DSH gives a Nb-for-Si substitution (NbSi) in β-trisilicon tetranitride in P6$_{3}$/m (1 in 18) a computed energy separation between the highest filled and lowest empty states of 3.305 eV, a cell spin magnetic moment of 1 Bohr magnetons and a largest on-site spin moment of 0.743 Bohr magnetons.
HSE06 predicts that an Y-for-La substitution (YLa) (next to 1 Sn and 5 Te) in La$_{5}$SnTe$_{4}$ in I4/m (1 in 15) has a density of states within about 0.4 eV of the Fermi energy of 0.436 states/eV per atom.
r2SCAN+rVV10 gives neutral interstitial O (O$_{i}$) in cristobalite-type PNO in I2$_{1}$2$_{1}$2$_{1}$ (48-atom cell, from the pure elements) a formation energy of 1.32 eV.
PBEsol predicts that a S-for-C substitution (SC) (next to 1 Cr and 5 Mo) in Mo$_{5}$CrC$_{6}$ in Imm2 (1 in 12) has a substitution energy of -0.03 eV.
HSE06 gives Sb substituting for Te (next to 4 Hg) in MgCd2Hg2Te5 in F222 (1 in 15) a substitution energy of 1.40 eV.
PBEsol predicts that Fr$_{2}$NaLi$_{3}$P$_{2}$ in Pm has a mean bond length at the Na site for 6-fold coordination of 2.773 Å and a mean bond length at the Li site for 6-fold coordination of 2.634 Å.
PBEsol gives the (100) surface of CrFe3Ir4 in I4/mmm (7.5 Å film) (remark: doubtful) a ⟨d$_{NN}$⟩ of 2.511 Å, a film thickness (nucleus to nucleus) of 5.521 Å and a minimum nearest-neighbour distance of 2.487 Å.
HSE06 gives the (11-20) surface of ZrV3C4 in R-3m (6.0 Å film) a density of states within about 0.2 eV of the Fermi energy of 0.325 states/eV per atom.
r²SCAN predicts that a Ta$_{5}$W$_{4}$Pt(110) slab in P4/mmm (6.9 Å film) has an electron work function of 4.81 eV.
r²SCAN predicts that Zn$_{2}$SnSe$_{4}$ in P$\bar{4}$2m has a conduction-band effective mass of 0.15 m₀.
HSE06 gives a KBaSb(11$\bar{2}$0) slab in P6$_{3}$/mmc (6.0 Å film) an ionisation energy of 2.66 eV.
r²SCAN predicts that Rb$_{2}$InBr$_{5}$ in P4/mmm (remark: doubtful) has a m$_{h}$* (harmonic average over directions) of 1.179 m₀.
LDA predicts that Ag substituting for Zn in Hg4ZnSe5 in I-4m2 (1 in 5) (remark: doubtful) has a cell spin magnetic moment of 0.000 Bohr magnetons and a largest on-site spin moment of 0.000 Bohr magnetons.
OFR2 gives a neutral Au monovacancy (VAu) (next to 4 Ag and 8 Au) in Au$_{3}$Ag$_{2}$ in P4/m (30-atom cell) a density of states within about 0.4 eV of the Fermi energy of 0.268 states/eV per atom.
r²SCAN gives Fe$_{6}$Co$_{2}$Pt in Immm (remark: doubtful: the cell and its end members may not have kept one structure) a mixing enthalpy with respect to I4/mmm Co$_{8}$Pt and I4/mmm Fe$_{8}$Pt of -82.82 meV per atom.
r²SCAN gives a Cu-for-Ag substitution (CuAg) (9-fold site) in CaAg$_{4}$Al$_{6}$ in P$\bar{6}$m2 (1 in 12) a density of states within about 0.4 eV of the Fermi energy of 0.283 states/eV per atom.